Calculations on a defect pair of Na in an interstitial position and a substitutional Ge impurity at the Si site in low quartz (silicon dioxide) (total magnetization (μB): 0 for q = +1, 1 for q = 0, metastable minimum for q = +1) with HSE06 (remark: one charge is never the lowest (negative U)) yield a mass-weighted displacement ΔQ between the charge states (+1/0) of 7.94 amu^½ Å and a largest displacement of an atom between the charge states (+1/0) of 0.81 Å.